Computed values

Compound & System & Functional & Remark & Stable charge state at the a-Si$_3$N$_4$ VBM [e] & Stable charge state with the Fermi level at the conduction band minimum of a-Si$_3$N$_4$ [e] \\
\hline
a Si dangling bond (backed by three N) near the interface of SiO2 on Si3N4 (model 2) & 5.4 Å into the amorphous Si3N4 from interface 1 & TASK & one site in one model; shallow levels aren't counted; the defect moves or rebonds away from this site & 1 & -1 \\